When a phosphorus-on-silicon substitution complexed with a titanium-on-hafnium substitution in hafnon (hafnium silicate) (charge 0, spin 1/2, about C2v symmetry, nucleus: O with 1 Si at 1.63 Å, 1 Ti at 2.09 Å and 1 Hf at 2.21 Å, 2.09 Å from the atom with the most spin, mean of 2 alike) is calculated with HSE06 (remark: the sign means little, as η is near 1), the quadrupolar coupling constant χ of oxygen-17 is -2.81 MHz and the EFG asymmetry (V<sub>xx</sub> − V<sub>yy</sub>)/V<sub>zz</sub> is 1.
When a gallium-on-aluminum substitution complexed with hydrogen at an interstitial site in theta-alumina (charge 0, spin 1/2, on the Al site with 4 O at a mean 1.77 Å, about C1 symmetry, nucleus: O with 1 Ga at 1.83 Å and 2 Al at 1.83 to 1.86 Å, 2.24 Å from the atom with the most spin) is calculated with r2SCAN on HSE06 geometries (remark: this charge is never the stable one), the quadrupolar coupling constant χ of oxygen-17 is 3.65 MHz and the Voronoi spin population of the atom is 0.051 electrons.
We ran r2SCAN on HSE06 geometries on a chlorine-on-oxygen substitution complexed with a scandium-on-zirconium substitution in monoclinic zirconia (charge +1, spin 1/2, on the O site with 3 Zr at a mean 2.09 Å, about C1 symmetry, nucleus: O with 4 Zr at 2.16 to 2.27 Å, 2.82 Å from the atom with the most spin) (remark: this charge is never the stable one) and found that its quadrupolar coupling constant χ of oxygen-17 is -0.89 MHz and its Voronoi spin population of the atom is 0.024 electrons.
We ran r2SCAN on HSE06 geometries on a carbon-on-oxygen substitution complexed with a calcium-on-hafnium substitution in monoclinic hafnium oxide (charge 0, spin 1, on the O site with 3 Hf at a mean 2.08 Å, about C1 symmetry, nucleus: O with 3 Hf at 2.13 to 2.19 Å and 1 Ca at 2.36 Å, 2.79 Å from the atom with the most spin) and found that its quadrupolar coupling constant χ of oxygen-17 is 1.30 MHz and its Voronoi spin population of the atom is 0.034 electrons.
When Rh on Hf's site in HfZrO4 (Pc) (polar orthorhombic phase, Hf and Zr in alternate (001) planes, charge +1, spin 1, about C1 symmetry, nucleus: O with 1 Rh at 1.96 Å and 2 Zr at 2.06 to 2.21 Å, 1.96 Å from the atom with the most spin) is calculated with r2SCAN on HSE06 geometries, the quadrupolar coupling constant χ of oxygen-17 is -7.10 MHz and the Voronoi spin population of the atom is 0.047 electrons.
We ran r2SCAN on HSE06 geometries on a technetium-on-silicon substitution in alpha-quartz silica (P3<sub>2</sub>21) (charge +1, spin 1, about C2 symmetry, nucleus: O with 1 Si at 1.67 Å and 1 Tc at 1.80 Å, 1.8 Å from the atom with the most spin, mean of 2 alike) and found that its quadrupolar coupling constant χ of oxygen-17 is -5.25 MHz and its Voronoi spin population of the atom is 0.158 electrons.
We ran r2SCAN on HSE06 geometries on an yttrium-on-zirconium substitution in ZrSiO<sub>4</sub> (zirconium silicate) (I4<sub>1</sub>/amd) (charge 0, spin 1/2, about C1 symmetry, nucleus: O with 1 Si at 1.64 Å and 2 Zr at 2.16 to 2.28 Å, 2.69 Å from the atom with the most spin) (remark: the defect's images may have set the spin's place) and found that its quadrupolar coupling constant χ of oxygen-17 is 3.04 MHz and its Voronoi spin population of the atom is 0.016 electrons.
When a chlorine-on-oxygen substitution complexed with an iron-on-gallium substitution in beta-gallium oxide (C2/m) (charge +1, spin 5/2, on the O site with 3 Ga at a mean 1.91 Å and the Ga site with 6 O at a mean 2.00 Å, about C1 symmetry, nucleus: O with 2 Ga at 1.84 to 1.95 Å and 1 Fe at 1.95 Å, 1.95 Å from the atom with the most spin) is calculated with r2SCAN on HSE06 geometries, the quadrupolar coupling constant χ of oxygen-17 is 4.24 MHz and the Voronoi spin population of the atom is 0.168 electrons.
When a titanium-on-magnesium substitution complexed with hydrogen at an interstitial site in MgO (magnesium oxide) (Fm-3m) (charge -1, spin 1, about C3v symmetry, nucleus: O with 6 Mg at 2.07 to 2.13 Å, 4.72 Å from the atom with the most spin, mean of 6 alike) is calculated with r2SCAN on HSE06 geometries, the quadrupolar coupling constant χ of oxygen-17 is 0.62 MHz and the Voronoi spin population of the atom is 0.001 electrons.
We ran r2SCAN on HSE06 geometries on Zn on Ti's site in rutile TiO2 (P42/mnm) (charge -1, spin 1/2, about Cs symmetry, nucleus: O with 3 Ti at 1.93 to 1.98 Å, 2.68 Å from the atom with the most spin, mean of 2 alike) (remark: this charge is never the stable one) and found that its quadrupolar coupling constant χ of oxygen-17 is 1.40 MHz and its Voronoi spin population of the atom is 0.031 electrons.
When a fluorine-on-oxygen substitution complexed with a phosphorus-on-silicon substitution in Si<sub>2</sub>N<sub>2</sub>O (disilicon dinitride oxide) (Cmc2<sub>1</sub>) (charge +1, spin 1/2, about C1 symmetry, nucleus: O with 2 Si at 1.61 to 1.63 Å, 2.98 Å from the atom with the most spin) is calculated with r2SCAN on HSE06 geometries, the quadrupolar coupling constant χ of oxygen-17 is -4.97 MHz and the Voronoi spin population of the atom is 0.029 electrons.
We ran r2SCAN on HSE06 geometries on a chromium-on-germanium substitution in rutile germanium dioxide (charge 0, spin 1, about D2h symmetry, nucleus: O with 3 Ge at 1.88 to 1.91 Å, 3.92 Å from the atom with the most spin, mean of 8 alike) and found that its quadrupolar coupling constant χ of oxygen-17 is 7.81 MHz and its Voronoi spin population of the atom is -0.001 electrons.